DFT results

Within HSE06 on r2SCAN geometries, an H atom (neighbours Zn at 1.65 Å (which has 3 O), Zn at 1.68 Å (4 O); nearest O at 2.56 and 2.68 Å) at an O vacancy holding one H (charge +1; as H on metal; the missing O was bonded to 1 In, 1 Ga and 2 Zn; nearest metals Zn at 1.7 Å, Zn at 1.9 Å, Ga at 2.2 Å, In at 2.5 Å and Zn at 3.1 Å) in amorphous InGaZnO4 of low density (4.75 g/cm³) (remark: such values missed their lab check, which had only other elements; a learned potential made the glass) is found to have a C_Q (e²qQ/h) of ²H of 0.077 MHz and a ηQ of 0.30.